Computed values

| Compound | Space group | Functional | Remark | Formation energy [eV/atom] |
|---|---|---|---|---|
| Ti3MoPt | Cmcm, #63 | TM | doubtful: it includes the strain energy of another functional's geometry | -0.51 |
| ZrCoGe | P4/nmm, #129 | WC | doubtful: it includes the strain energy of another functional's geometry | -0.72 |
| YPdAl | Pnma | r2SCAN | - | -0.93 |
| trititanium tetranitride | Pnma, #62 | LDA | doubtful: it includes the strain energy of another functional's geometry | -1.72 |
| ordered Sn0.75Ge0.25S0.25Se1.75 | Cm, #8 | r2SCAN+D3(BJ) | - | -0.38 |
| ordered CaBiO2I0.75Br0.25 | Cm, #8 | PBEsol | - | -1.98 |
| HfTaC2 | P4/nmm | SevenNet-l3i5 (machine-learned potential) | - | -0.84 |
| ZrNiCuAl | F-43m | HSE06 | doubtful: it includes the strain energy of another functional's geometry | -0.53 |
| CaSrZnBi2 | Cmc21 | HSE06 | - | -0.76 |
| ordered NbW2.5Mo2.5 | C2/m, #12 | HSE06 | - | -0.07 |
| TaPd2Zn | P4/mmm, #123 | PBEsol | - | -0.47 |
| CuAg2O | C2/m, #12 | r2SCAN+D4 | doubtful: it includes the strain energy of another functional's geometry | -0.17 |
| Ba2SbSnP | P2_1/m, #11 | r2SCAN | - | -0.99 |
| ordered LaPt4CuAl0.5Ga1.5 | Pm, #6 | PET-OMat-S (machine-learned potential) | - | -0.76 |
| Hf2Ti2NiPd | Pmn21 | r2SCAN+rVV10 | - | -0.36 |
| Ti3Fe3As2P | P-6 | MACE-MPA-0 (machine-learned potential) | - | -0.80 |
| Sc2Hf2Co3 | R-3m, #166 | PET-OMat-S (machine-learned potential) | - | -0.30 |
| barium copper sulfide fluoride | P4/nmm, #129 | PBEsol | - | -2.11 |
| AuCu4 | Immm | PET-OMat-S (machine-learned potential) | - | -0.02 |
| PtPdAgB | R3m, #160 | r2SCAN+SOC | doubtful: it includes the strain energy of another functional's geometry | -0.14 |
| ordered Cd0.2Zn0.8Se0.6Te0.4 | Imm2, #44 | PET-OMat-S (machine-learned potential) | - | -0.58 |
| MgGaAs | C2 | PBEsol | - | -0.31 |
| TiGeN2O | Cc, #9 | MACE-MPA-0+D3(BJ) (machine-learned potential) | - | -1.22 |
| ordered Nb2W0.5Mo2.5 | P4/mmm, #123 | SevenNet-0 (machine-learned potential) | - | -0.18 |